Calculated properties

[DFT-PBEsol] GaCu2La (P63/mmc, hexagonal): V/N = 19 Å3/atom
[SevenNet-0 (machine-learned potential)] Ga4Ca2Ba (Immm, orthorhombic): minimum optical phonon frequency ω_min at the Γ point (imaginary modes negative) = 49.13 cm⁻¹
[r2SCAN+SOC] AlPd6Sb (P4/mmm, tetragonal): calculated band gap E_g = 0.0 eV
[DFT-PBEsol] KSeO4 (P-1, triclinic), +2.25% uniaxial strain along [100]: V/N = 18 Å3/atom
[DFT-r2SCAN] ordered ScSe0.2S0.8 (Immm, orthorhombic): largest S–ligand distance in the first coordination shell = 2.636 angstrom
[PET-OMat-S (machine-learned potential)] Cu3NiPt2 (C2/m, monoclinic) (remark: without LO-TO splitting): highest-frequency Γ mode without LO–TO splitting = 247 cm⁻¹
[DFT-HSE06] GeSb2Se2Te2 (R-3m): N(E) within ~0.2 eV of E_F = 0.429 states/eV per atom
[DFT-PBEsol] PtRu5CoW5 (Imm2, orthorhombic): formation energy per atom = 0.0 eV/atom
[DFT-PBEsol] YPtAlGe (Cmcm): V/N = 19 Å3/atom
[DFT-HSE06] Sr2Ca2PBiO (I4mm): V/N = 26 Å3/atom
[DFT-r2SCAN] BiSnAg4 (F-43m, cubic): formation energy per atom = 0.1 eV/atom
[CHGNet 0.3.0 (machine-learned potential)] NiIrBa2O6 (Fm-3m, cubic): polycrystalline P-wave velocity = 5.038 km/s, isotropic aggregate V_S = 2.520 km/s, Debye temperature Θ_D from the average sound velocity = 352.5 K